r²SCAN+rVV10 predicts that the reaction Si-H + H2S → Si-SH + H2 of one molecule with one Si-H bond in hydrogenated amorphous silicon carbide (SiC:H) with 42% H (modelled as Si40C44H60) (at one 1.49 Å bond picked for a low product, with the attacked Si bonded to 1 H and 3 C, and the leaving H to 1 Si) (remark: this method missed its lab check on reaction energies; the glass is a bond-switching model) has a Gibbs free energy of reaction at 25 °C with the byproduct released to the gas phase and each gas at 1 bar of -0.68 eV, a Gibbs free energy of reaction at 400 °C with the byproduct released to the gas phase and each gas at 1 bar of -0.56 eV and a Gibbs free energy of reaction at 900 °C with the byproduct released to the gas phase and each gas at 1 bar of -0.46 eV.

DFT (LDA) gives polar Pca2₁ ZrO2 containing In on 6.25% of cation sites together with compensating O-site vacancies on 1.56% of O sites (ε = +2% (biaxial), (111) film, Zr30In2O63 SQS supercell, uniform P reversal, spacer and polar layers trading places) (remark: the same calculation in r2SCAN+rVV10 missed its lab check; real films switch at far lower fields) an intrinsic E_c from the steepest slope of the path (forward) of 6.2 MV/cm and a backward intrinsic coercive field (maximum-slope estimate from the switching path) of 6.0 MV/cm.